DFT results

Calculations on Ge2SiN4 (Cc, no. 9) (ε_biax = +3% in the (100) plane, all other strains zero) with PBEsol yield a calculated smallest valence-to-conduction band gap at the same k-point of 2.020 eV.

Calculations on GaIn2P3 (Cm, no. 8) (ε_biax = -1% in the (001) plane) with PBE0@PBE yield a calculated smallest valence-to-conduction band gap at the same k-point of 2.352 eV.

Calculations on ordered GaP0.75As0.25 (P-4m2, no. 115) with PBE+D3 yield a calculated smallest valence-to-conduction band gap at the same k-point of 1.327 eV.

With PBE, we obtain for Li2Co3NbO8 (R-3m) (-3% uniaxial strain along [1-100]) (remark: doubtful) a calculated smallest valence-to-conduction band gap at the same k-point of 0.802 eV.

With r2SCAN+D4, we obtain for ordered In0.75Al0.25As (R3m, no. 160) (ε_biax = -0.75% in the (0001) plane) a calculated smallest valence-to-conduction band gap at the same k-point of 0.321 eV.

Calculations on rutile SnO2 (P42/mnm) (-0.75% uniaxial strain along [001]) with GLLB-SC yield a calculated smallest valence-to-conduction band gap at the same k-point of 2.657 eV. In the lab, unstrained SnO2 (rutile, P42/mnm) shows a band gap of 3.7 eV.

With BLYP, we obtain for rock salt potassium bromide a calculated smallest valence-to-conduction band gap at the same k-point of 4.185 eV. In the lab, it shows a band gap of 7.4 eV (rock salt, mostly low-temperature values).

With HSE06, we obtain for AgLiCl2 (P4/mmm, no. 123) a calculated smallest valence-to-conduction band gap at the same k-point of 5.352 eV.

With HSE06@PBE, we obtain for tin difluoride (Fm-3m, no. 225) (same cell size and shape as PbF2) a calculated smallest valence-to-conduction band gap at the same k-point of 4.532 eV.

With r2SCAN, we obtain for scandium orthotantalate (Pnc2, no. 30) (-0.8% axial strain in the [001] direction) a calculated smallest valence-to-conduction band gap at the same k-point of 4.146 eV.

With PBE+D3, we obtain for Ga2InN3 (I-4m2, no. 119) (ε_biax = +2% in the (001) plane) a calculated smallest valence-to-conduction band gap at the same k-point of 0.733 eV.

Calculations on CuKO (F-43m, no. 216) with HSE06 yield a calculated smallest valence-to-conduction band gap at the same k-point of 0.858 eV.